First-principles data

F2/Si(110):H, with each top-layer Si bonded to a single H, coverage 0.80 per nm², reacted: split into 2 × F (on Si), 1 F-F bond opened by r²SCAN+rVV10 (remark: not checked against measurements) → reactive adsorption energy E_ads vs. gas-phase adsorbate (more negative = stronger binding) -7.67 eV
trifluoroacetylacetone (enol) adsorbed on α-cristobalite SiO2(101) with 2.4 OSiMe3 and 2.4 OH per nm², coverage 0.61 per nm², reacted: C6H8O2F3 (with CH3 from the surface, on Si), 1 O-H bond opened and 1 O-H bond formed by HSE06-D3//r²SCAN+rVV10 (remark: not checked against measurements; one of several forms of this termination; other products may be lower) → reactive adsorption energy E_ads vs. gas-phase adsorbate (more negative = stronger binding) -1.50 eV